## Na2InGaS4 (Amm2)
LMBJ results
remark: doubtful
hole mass (harmonic mean over directions): 2.268 m_e

## RbLi2BrCl2 (Immm, orthorhombic), +1.6% [010] uniaxial strain
r2SCAN+rVV10 results
remark: doubtful
hole mass (harmonic mean over directions): 1.456 m_e

## Cd3Mg2Te5 (R3m, rhombohedral)
PBEsol results
hole mass (harmonic mean over directions): 0.247 m_e

## SO2 (Aea2, orthorhombic), P = 0.5 GPa
PBEsol+D3 results
hole mass (harmonic mean over directions): 1.536 m_e

## SnS (P2_1/m, monoclinic), cell parameters taken from SnSe
rVV10 results
hole mass (harmonic mean over directions): 0.299 m_e
measured: unstrained SnS (orthorhombic, Pnma): hole mass = 0.95 m_e (density-of-states)

## CaPb2SnTe3S (Pm)
mTASK results
remark: doubtful
hole mass (harmonic mean over directions): 0.157 m_e

## H4PbAsCl3 (R3, rhombohedral)
PBEsol results
hole mass (harmonic mean over directions): 0.203 m_e

## C4H6O2 (P2_1/c, monoclinic), P = 3 GPa
rVV10 results
hole mass (harmonic mean over directions): 3.280 m_e

## AlAsO4 (C222_1, orthorhombic)
LDA results
hole mass (harmonic mean over directions): 2.086 m_e

## AgZn2ScSe4 (Pm)
PBEsol results
remark: doubtful
hole mass (harmonic mean over directions): 0.484 m_e

## C10H12O8 (P-1), at 4 GPa
r2SCAN+D3(BJ) results
hole mass (harmonic mean over directions): 3.419 m_e

## Hf2TiSiO8 (P2/m)
PBEsol results
hole mass (harmonic mean over directions): 1.878 m_e

## CaInAlSe4 (I-4, tetragonal), +1% (100) biaxial strain
HSE06 results
remark: doubtful
hole mass (harmonic mean over directions): 1.288 m_e

## C6H11AuCl2S3 (P212121), +2% uniaxial strain along [001]
BEEF-vdW results
hole mass (harmonic mean over directions): 5.044 m_e

## Ba2SrLu4O9 (R32, rhombohedral), P = 5 GPa
PBEsol results
hole mass (harmonic mean over directions): 0.982 m_e

## C16H11BrO (P2_1/c, monoclinic)
r2SCAN+D3(BJ) results
remark: doubtful: the cell isn't fully relaxed
hole mass (harmonic mean over directions): 4.579 m_e